DFT results

Rh5Fe3 (Cmmm) was studied in r²SCAN (remark: metallic, and in good metals electrons carry most of the heat), where its bulk modulus divided by modulus of rigidity equals 2.69, its longitudinal sound velocity equals 5.62 km s⁻¹, its transverse acoustic velocity equals 2.80 km s⁻¹, its Debye sound velocity vD equals 3.14 km s⁻¹, its Debye temperature equals 393 K and its minimal lattice thermal conductivity (k_min) equals 1.1 W/m-K. Y4BiS2 (Cmcm) was studied in r²SCAN+rVV10, where its density of states at the Fermi energy equals 0.31 per eV per atom. Au8Pd2Y (C2/m) was studied in r²SCAN, where its ε2^inter(0.5 eV) equals 91, its ε2^inter(0.75 eV) equals 52, its ε2^inter(1 eV) equals 32, its ε2^inter(1.25 eV) equals 27, its ε2^inter(1.5 eV) equals 23 and its ε2^inter(2 eV) equals 17. MoCoNi2 (I-4m2) was studied in r²SCAN, where its bulk modulus K equals 235 GPa. Within r²SCAN, KSbF4 (Pmmn) is found to have a pressure coefficient of the band gap dE_g/dP of -35.4 meV/GPa, a calculated band gap volume deformation potential of 0.71 eV, a calculated hydrostatic deformation potential of the lowest direct gap (dE/d ln V) of 1.73 eV and a bulk modulus of elasticity of 20.1 GPa. Within r²SCAN+U+rVV10, Mn4Co2CaO12 (C2) is found to have a mean atomic volume of 10.9 Å³ per atom. Within r²SCAN+rVV10 shifted to the HSE06 gap, NpTlRbSe3 (P21/m) is found to have a n(589 nm) at 8° from the a axis of 2.61, a n(589 nm) nearly ⊥ ab of 3.10 and a refractive index n along [010] at λ = 589 nm of 3.17. In2Se5 (C2/c) was studied in r²SCAN+rVV10, where its hole effective mass along the b axis equals 1.0 m_e and its hole mass along the a-axis equals 1.5 m_e. Within r²SCAN+rVV10, Ba2SrBi2 (P4/mbm) is found to have a mean atomic volume of 41.6 Å³ per atom. Ir3Fe2Y2B4 (Fmmm) was studied in r²SCAN, where its magnitude of e²qQ/h at the B site equals 1.03 MHz and its highest pure quadrupole resonance frequency of boron equals 0.561 MHz. Within r²SCAN, ZnCu2Fe (P4mm) is found to have a reflectance dip wavelength of 480 nm and a reflectance at the dip of 46 %. HfVB3 (Cmcm) was studied in r²SCAN, where its calculated E_gap with SO coupling equals 0.00 eV. BeGdCsTe3 (Cmcm) was studied in r²SCAN+rVV10, where its largest local spin moment inside an integration sphere equals 7.01 μ_B and its stabilization energy of the best altermagnetic state over the best competing magnetic state equals -0.9 meV per magnetic atom. Al2(HPO3)3·4H2O (P21) was studied in r²SCAN, where its nearest-neighbour H–O distance equals 0.97 Å, its nearest-neighbour H–P distance equals 1.39 Å, its nearest-neighbour P–O distance equals 1.52 Å and its nearest-neighbour Al–O distance equals 1.84 Å. TcLiKCl6 (P-31c) was studied in HSE06, where its calculated band gap equals 3.32 eV. Within r²SCAN, SnRh3Mg2 (P-3m1) is found to have a plasma frequency of 4.50 eV, a Fermi-surface rms average of vF of 7.09 ×10⁵ m/s, a product of electrical resistivity ρ and carrier mean free path λ of 18.9 ×10⁻¹⁶ Ω m², a lowest plasma frequency ωp of 3.75 eV, a Drude plasma energy (maximum over directions) of 4.83 eV and a best-axis ρλ of 16.9 ×10⁻¹⁶ Ω m². CaCu8Zn4 (I4/mmm) was studied in r²SCAN, where its spectral width of the indefinite-permittivity range equals 0.00 eV and its average imaginary part of the interband relative permittivity (800–2500 nm) equals 48. AuAgY2S4 (P-6m2) was studied in r²SCAN+rVV10, where its E_above_hull equals 85 meV/atom, its E_coh per atom equals 4.97 eV/atom, its crystal density equals 4.81 g/cm³ and its ΔHf (incl. SOC) equals -1.468 eV/atom. BaGe5 (Imma) was studied in r²SCAN, where its reflectivity for light of wavelength 450 nm equals 61 %, its reflectivity for light of wavelength 550 nm equals 57 %, its reflectivity for light of wavelength 633 nm equals 57 % and its reflectivity for light of wavelength 650 nm equals 57 %. Within r²SCAN, In4Pd2Sc (P4/mmm) is found to have a mean Bader basin volume V_Bader of Sc of 11.8 Å^3, a mean Bader basin volume V_Bader of Pd of 22.0 Å^3 and a mean Bader basin volume V_Bader of In of 21.8 Å^3. Within r²SCAN, GaCr3C (Pm-3m) is found to have a ħω_p (intraband, unscreened) of 3.04 eV, a lowest-energy plasmon of 16.47 eV, a total solar absorptance of an opaque surface of 51 %, a VLT (10 nm film) of 22 % and an average imaginary part of the interband relative permittivity (800–2500 nm) of 13. MgGa2S4 (P-42m) was studied in r²SCAN, where its bulk modulus divided by modulus of rigidity equals 1.98, its longitudinal sound velocity equals 5.20 km s⁻¹, its transverse acoustic velocity equals 2.86 km s⁻¹, its Debye sound velocity vD equals 3.19 km s⁻¹, its Debye temperature equals 339 K and its minimal lattice thermal conductivity (k_min) equals 0.77 W/m-K. Within r²SCAN shifted to the HSE06 gap, ZrHfBiO6 (Cmm2) is found to have an index of refraction along a at a wavelength of 589 nm of 2.38, a refractive index n along [010] at λ = 589 nm of 2.22 and a refractive index n in the crystallographic c direction at λ = 589 nm of 2.45. LaAg2GaAl (P4/nmm) was studied in r²SCAN, where its ε2^inter(0.5 eV) equals 73, its ε2^inter(0.75 eV) equals 44, its ε2^inter(1 eV) equals 28, its ε2^inter(1.25 eV) equals 23, its ε2^inter(1.5 eV) equals 20 and its ε2^inter(2 eV) equals 13.